At the HSE06-D3(BJ)//r2SCAN+rVV10 with a CCSD(T) cluster correction level, the etch step (*O)2SiF2 + CF3(g) → (*O)SiF2(CF3) + *O• (CF3• breaking the Si-O back bond, from the Si side; once the site has reacted with 1 HF) on a-SiO2 with an areal fluorine density of 4.1×10¹⁴ cm⁻² (initial first coordination shell of one Si: F at 1.56, 1.57 Å and O at 1.60, 1.60 Å, in-plane cell area 1.45 nm²) (remark: not checked against measurements; one patch of a glass that a learned potential made; one site of one small amorphous model; the surface is metastable, as it has a lower form) shows an adsorption energy before reaction (negative if bound) of -0.18 eV and a reaction energy (from the separated reactants to the product) of 2.43 eV.